Computed values

compound, symmetry, case, functional, remark, result
ScF3(100) (5-fold-coordinated site), -, "reaction Sc(HCOO)3* → Sc vacancy + Sc(HCOO)3(g) at a top Sc atom (originally bonded to 5 F), periodic surface cell, 1.62 nm² in area", rev-vdW-DF2//r2SCAN+rVV10, not checked against measurements; a state may be metastable; the vacancy's form may be peculiar to r2SCAN+rVV10, etch product desorption energy 5.24 eV
"Mg and Zr co-doped wurtzite GaN (16.7% and 16.7% of cation sites, respectively)", -, "(0001) growth plane, -2% biaxial strain, one quasi-random Ga32Mg8Zr8N48 simulation cell, free of domain walls", r2SCAN+rVV10, not checked against measurements, stiffness coefficient C11 300 GPa; stiffness coefficient C12 150 GPa; stiffness coefficient C13 118 GPa; stiffness coefficient C33 290 GPa; stiffness coefficient C44 68 GPa
intermediate in the aqueous cleavage of the Si-C bond of Si(OH)3-CH2SiH3 (a cluster model of SiC or SiCO) by OH⁻, -, "no further explicit waters, etchant at 1 mol/L, associative path; at this point: adduct", ωB97M-V/SMD//B3LYP-D4, -, Wiberg bond index of the Si–C bond to the leaving group 0.69; intrinsic atomic orbital (IAO) charge on the Si center 1.79 e; intrinsic atomic orbital (IAO) charge of the departing carbon -1.13 e
"freestanding Hf0.5Zr0.5O2 membrane with (011) faces and 8 cation layers, derived from the polar oIII polymorph (Pca2_1)", -, "polar axis along c, alternating Hf/Zr layers, 3 F⁻ added to the positive face and 3 F substituted for O on the negative face per 1×2 cell (75 Å²)", one-shot HSE06 on r2SCAN+rVV10 orbitals and geometries, this method missed its lab check; the k-mesh can miss a band edge, ionisation energy from the bulk band edge (polarisation's positive face) 7.90 eV; depth of the bulk valence band maximum below the vacuum level of the negative polar face 7.91 eV
"hydroxylated anatase TiO2(001) surface bearing 4.7 terminal OH/nm², after 0.8 OH/nm² were substituted by Cl", -, "reaction OH(surface) + 1/2 Cl2(g) → Cl(surface) + 1/2 O2(g) + 1/2 H2(g), periodic surface cell, 1.28 nm² in area", RPBE//r2SCAN+rVV10, "not checked against measurements; a rebuilt layer, which a real surface needn't reach", ΔEr averaged over coverage from 0 to this value 1.30 eV
Mg substituting for In near the a-HfO2/a-In2O3 interface, -, 3.0 Å into the a-In2O3 from interface 1, r²SCAN, one site in one model; a metastable level in HSE06; the glass itself may hold the carrier; the same calculation in HSE06 missed its lab check, "ε(0/-1) − E_VBM, a-In2O3 0.26 eV"
an adatom of Cl on free-standing monolayer 1T-SnSe2, -, -, r2SCAN+rVV10, not checked against measurements, binding energy of the free neutral atom to the sheet (positive if bound) 1.07 eV
O-vacancy defect near the interface of an amorphous Al2O3 film on amorphous InGa3Zn2O8, -, "0.7 Å into the amorphous Al2O3 from interface 1, total charge 0, reaction: the O vacancy + H2 → 2 H on its cations", r²SCAN, one path at one site in one model; not checked against measurements, "TS energy referenced to the separated reactants, neutral site and gas-phase H2 1.27 eV; final-state energy on the reaction path, measured from the unreacted neutral site and isolated H2 -0.85 eV"
BiLa2N, P4/nmm, r2SCAN-optimized geometry, PBEsol + Boltzmann transport with a constant mean free path, "not checked against measurements; without dispersion, so weakly bound layers or chains may lie too far apart; it has a gap, or nearly one, in some functional, so may be no metal", "orbital magnetoresistance with the field perpendicular to the current (three-axis average, field × mean free path = 100 T nm) 6.8 %; orbital magnetoresistance with the field perpendicular to the current (three-axis average, field × mean free path = 1000 T nm) 120 %; orbital Δρ∥/ρ0 averaged over three axes at Bℓ = 100 T·nm 2.0 %; orbital Δρ∥/ρ0 averaged over three axes at Bℓ = 1000 T·nm 14 %"
cation-codoped polar orthorhombic Hf0.5Zr0.5O2 containing La (6.25% of cation sites) and Ta (6.25% of cation sites), -, "(001) growth plane, -2% biaxial strain, disorder represented by a single quasi-random Hf14Zr14La2Ta2O64 supercell", r2SCAN+rVV10, -, mean Bader net atomic charge on lanthanum 2.14 e; mean Bader net atomic charge on hafnium 2.72 e; mean Bader net atomic charge on zirconium 2.68 e; mean Bader net atomic charge on tantalum 3.03 e; mean Bader net atomic charge on oxygen -1.34 e
SiH2Cl2 adsorbate on the (101) surface of α-cristobalite SiO2 bearing 2.4 Me3SiO– and 2.4 OH groups per nm², -, "coverage 0.61 × 10¹⁴ cm⁻², molecular state", r2SCAN+rVV10, "distant slab atoms move, so it may depend on the cell's size; one of several forms of this termination", "substrate deformation energy E_def,sub 0.21 eV; adsorbate preparation energy 0.04 eV; interaction energy between the distorted adsorbate and distorted surface -0.70 eV; E_ads,nl (nonlocal dispersion part of the adsorption energy) -0.39 eV; change in zero-point energy upon adsorption 0.04 eV; highest adsorbate harmonic frequency 2359 cm^-1"
interstitial P atom beneath the Al(111) surface, -, "2.0 P nm⁻², minimum-energy site for 2.15 Å ≤ depth ≤ 4.3 Å", rev-vdW-DF2, "a host atom moved far off its site; metastable, as a structure with a displaced host atom lies lower", P z-coordinate relative to the top atoms of the clean slab (positive towards vacuum) -3.05 Å; shortest d(P–Al) 2.32 Å; atoms-in-molecules (AIM) charge of phosphorus -2.38 e
amorphous In-Zn oxide (In:Zn = 5:1), -, "O atom (bonded to 4 In; 3.99 Å from the defect) at an O vacancy (charge 0; the missing O was bonded to 4 In; nearest metals In at 2.0 Å, In at 2.1 Å, In at 2.3 Å, In at 2.4 Å and In at 3.5 Å)", HSE06 on r2SCAN geometries, such values missed their lab check; a learned potential made the glass; it may ionize in a larger cell, ¹⁷O quadrupolar coupling constant C_Q -0.98 MHz
Sn at the coincidence interface of Cu(111) with N-terminated TiN(111), -, "one solute atom per 0.66 nm², matched at 4:3 surface cells, rotated by 30°, TiN strained by -2.4% and -2.4%", RPBE, "the same calculation in r2SCAN missed its lab check; an idealized interface, with no sites tried inside the TiN", "Rice-Wang strengthening energy per solute atom (positive = strengthening, negative = embrittling), solute remaining on the TiN surface -1.93 eV"
pristine Ru(0001), -, "reaction Hf(NO3)4 → HfN4O12* (with its ring open) at a full inhibitor layer of aniline (bound by aniline → C6H6N* + ½ H2; 1.9 per nm²), less one molecule per cell,, 1.57 nm² periodic slab, gas held at 10 Pa", transition-state theory on rev-vdW-DF2//r2SCAN+rVV10, "not checked against measurements; from a constrained structure, not a true saddle; other bonds change too; with estimated vibrations", "log10 of the site-normalised net rate (s⁻¹) at 150 °C, parallel reactions not considered 4.1; log10 of the site-normalised net rate (s⁻¹) at 250 °C, parallel reactions not considered 4.0; log10 of the site-normalised net rate (s⁻¹) at 350 °C, parallel reactions not considered 4.0"
SiH3SiHSiH3(ads) → SiH3SiH(ads) + SiH3(ads) on Si-terminated t-MoSi2(112), -, -, rev-vdW-DF2, not checked against measurements, ΔEr (each adsorbed species calculated separately) -0.49 eV
O vacancy with added NH near the a-SiO2/a-InGaZnO4 interface, -, 1.3 Å into the a-InGaZnO4 from interface 1, HSE, one site in one model; includes a wider rearrangement of the stack; not checked against measurements, "binding energy of NH at the defect relative to a free NH radical (positive if bound), same charge +1 before and after 3.71 eV"
a-HfO2 (6.7 OH/nm²), -, "C atom (bonded to 3 H and N; one of 8 alike) of intact adsorbed Hf(NMe2)4, adsorbed at an areal density of 0.84/nm²", r2SCAN on r2SCAN+rVV10 geometries, "one small patch, and a learned potential made the glass; at best metastable, as a reacted form is lower; a bond of the surface opens", C Bader charge (ground state) 0.37 e; Bader charge of C with the core hole (hole charge included) -0.74 e; Bader electron gain ΔN of the adsorbate in response to core ionization (overestimates the transferred charge) 0.12; highest minus lowest initial-state C 1s core-level shift (CLS) among like atoms 0.57 eV
Pd3CdO4, Pm-3n, r2SCAN-optimized geometry, r2SCAN with spin–orbit coupling + Boltzmann transport with a constant mean free path, "the same calculation in r2SCAN missed its lab check; it has a gap, or nearly one, in some functional, so may be no metal; the mean Hall coefficient's sign depends on the scattering that is assumed", ordinary Hall coefficient R0 in the weak-field limit at 295 K (negative for electron-like carriers) -17.6 ×10⁻¹⁰ m³/C
Si-I, -, "Ag_Si, charge -2, spin 1/2, about C1 symmetry, nucleus: Si with 3 Si at 2.31 to 2.36 Å and 1 Ag at 2.40 Å, 3.79 Å from the atom with the most spin", HSE, -, atomic spin population (Voronoi partitioning) 0.141 electrons; s-orbital spin population in the atom's PAW sphere 0.012 electrons; spin-up minus spin-down p occupation in the atom's PAW sphere 0.051 electrons; d-projected spin magnetization within the atom's PAW sphere 0.001 electrons
gas-phase protolysis MoCp(CO)2(NO) + HCOOH → Mo(HCOO)(CO)2(NO) + CpH, -, -, ωB97M-V//ωB97X-D3(BJ), -, Eckart κ(T) for the highest transition state at T = 100 °C 3.6; Eckart κ(T) for the highest transition state at T = 200 °C 2.2; Eckart κ(T) for the highest transition state at T = 300 °C 1.7; Eckart κ(T) for the highest transition state at T = 400 °C 1.5
cation-codoped polar orthorhombic HfO2 containing Gd (6.25% of cation sites) and Nb (6.25% of cation sites), -, "cell and ions relaxed to zero stress, single Hf28Gd2Nb2O64 SQS cell", r2SCAN+rVV10, not checked against measurements, direction-averaged optical permittivity 4.83
"P21/c Hf0.5Zr0.5O2 with 12.5% of the cations replaced by Nd, charge-balanced by O vacancies at 3.12% site concentration", -, "cell and ions relaxed to zero stress, single Hf14Zr14Nd4O62 SQS cell", LDA, not checked against measurements, shortest pseudocubic lattice parameter 5.133 Å; middle pseudocubic lattice parameter 5.199 Å; largest pseudocubic lattice parameter 5.269 Å
rutile TiO2 with 1 Ti replaced by Mg and 1 oxygen vacancy in a supercell of 8 formula units, -, "lowest-energy config. found, (110) film, ε_biaxial = -2%, SG Cm", LDA, not checked against measurements; for one orientation of the dopants, strain energy relative to the unstrained cell 40.1 meV per formula unit; average in-plane stress (tensile positive) -10.8 GPa
BOC(CH3)(CHC(CH3)(O))/Mo(321), -, -, rev-vdW-DF2, "some starts fell apart, so it may be short-lived", "adsorbate net charge from Bader charge analysis -1.51 e; work-function difference between the surface with and without the adsorbate, one adsorbate per 1.11 nm² -0.40 eV; largest harmonic frequency of the adsorbed species 3038 cm^-1"
aqueous silicon–silicon bond oxidation in the SiH2(OH)–SiH3 cluster model of Si with peracetic acid as the oxidizer, -, "1 M etchant, +3 explicit H2O, multi-step oxidation", ωB97M-V/C-PCM//B3LYP-D4, "this method missed its lab check; in ωB97M-V/SMD it lies below a neighboring minimum, so is no barrier from that side", "relative Gibbs free energy of TS1 (Si-O bond forming and 2 H transfers, 25 °C, separated reactants set to zero) 77.2 kJ/mol"
amorphous Al2O3 film surface carrying 7.2 fluorine atoms per nm², -, "ligand transfer F* + Hhfac → hfac* + HF, which hands hfac to a top Al atom (originally bonded to 2 O and 2 F), periodic surface cell, 1.11 nm² in area", HSE06-D3(BJ)//r2SCAN+rVV10, "not checked against measurements; one patch of a glass that a learned potential made; the surface is metastable, as it has a lower form", "initial-state adsorption energy E_ads (negative values indicate binding) -1.26 eV; ΔE_rxn (separated reactants → separated products) -0.30 eV; energy of reaction from the isolated reactants to the adsorbed products, without desorption -0.53 eV; desorption energy of the volatile product 0.23 eV; ΔE_rxn (separated reactants → separated products, lowest-energy surface configuration found) -0.55 eV"
gaseous Al(SiH3)Cl2, -, name: dichloro(silyl)aluminium, ωB97X-D3(BJ), -, net Hirshfeld charge on the Al atom 0.45 e; Hirshfeld group charge q(silyl) -0.04 e; Hirshfeld charge per Cl atom -0.20 e
clean RuAl(110) surface, -, "I atom (bonded to 2 Ru of the surface; one of 3 alike) of reacted SiI4 (split into ISi (on Ru) and 3 × I (on Ru)), adsorbed at an areal density of 1.00/nm²", RPBE ΔSCF on r2SCAN+rVV10 geometries, "its lab check passed, but had no case like this; other products may be lower", binding energy Eb of the iodine 3d5/2 level with respect to the Fermi energy after calibration to one experimental line 619.66 eV
gallium–bromine neutral-atom pair in isolation, -, "collision treated classically, repulsive wall only, lowest state found, as a function of relative translational energy", scalar-relativistic PBE0, not checked against measurements, MTCS at 100 eV 3.93 Å²; MTCS at 300 eV 2.43 Å²; MTCS at 1000 eV 1.37 Å²; MTCS at 3000 eV 0.708 Å²
gaseous SiBr(CH3)3, -, -, PBE0-D3(BJ), -, molecular dipole moment 2.41 D; HOMO energy (E_HOMO) -7.91 eV; computed E_LUMO − E_HOMO 7.57 eV; zero-point correction 294.1 kJ/mol; entropy S°(T) at T = 298 K 373 J/(mol K)
splitting of chemisorbed SiCl3CH3 into adsorbed SiCl2CH3 and a chlorine adatom on Si-terminated WSi2(112) with the tetragonal structure, -, -, RPBE//rev-vdW-DF2, -, transition-state energy referenced to the vapor-phase reactant 1.16 eV